[DFT-r2SCAN] P21/c HfO2 with 6.25% of the cations replaced by Tb, charge-balanced by O vacancies at 1.56% site concentration, fully relaxed, single Hf30Tb2O63 SQS (remark: not checked against measurements): smallest of the three pseudocubic lattice parameters = 5.153 angstrom, intermediate pseudo-cubic cell parameter = 5.192 angstrom, largest of the three pseudocubic cell lengths = 5.324 angstrom
[DFT-r2SCAN] polar orthorhombic (Pca21) Hf0.5Zr0.5O2 with Ba on 3.12% of the cation sites and compensating vacancies on 1.56% of the O sites, clamped to the polar phase's (111) plane at +1% biaxial strain, in its own lowest orientation, one quasi-random Zr16Hf15BaO63 cell (remark: not checked against measurements): smallest of the three pseudocubic lattice parameters = 5.077 angstrom, intermediate pseudo-cubic cell parameter = 5.120 angstrom, largest of the three pseudocubic cell lengths = 5.310 angstrom
[DFT-PBEsol] Gd-doped antipolar orthorhombic Pbca Hf0.25Zr0.75O2 with 6.25% Gd on the cation sites and 1.56% charge-compensating O vacancies on the O sites, fully relaxed, single Zr23Hf7Gd2O63 SQS (remark: not checked against measurements): smallest of the three pseudocubic lattice parameters = 5.035 angstrom, intermediate pseudo-cubic cell parameter = 5.097 angstrom, largest of the three pseudocubic cell lengths = 5.257 angstrom
[DFT-r2SCAN] tetragonal (P42/nmc) HfO2 with Ho on 18.8% of the cation sites and compensating vacancies on 4.69% of the O sites, stress-free, one quasi-random Hf26Ho6O61 cell (remark: not checked against measurements; the tetragonal cell is distorted, and is tetragonal only on average; nearer to cubic than to tetragonal): smallest of the three pseudocubic lattice parameters = 5.120 angstrom, intermediate pseudo-cubic cell parameter = 5.128 angstrom, largest of the three pseudocubic cell lengths = 5.156 angstrom